Simulation summary

Within HSE06 on r2SCAN geometries, a Ga atom (bonded to 4 O; 3.28 Å from the defect) at interstitial H (charge -1; as a hydroxyl; nearest metals Zn at 2.3 Å, Zn at 2.5 Å, Zn at 2.5 Å, Zn at 2.6 Å and Ga at 2.9 Å) in amorphous In-Ga-Zn oxide (In:Ga:Zn = 1:1:4) (remark: such values missed their lab check; a learned potential made the glass; it may ionize in a larger cell; metals trap two of the electrons, and in HSE06 such forms are almost never as stable as charge +1; includes a lasting rearrangement of the glass) is found to have a gallium-71 quadrupolar coupling C_Q of 22.9 MHz.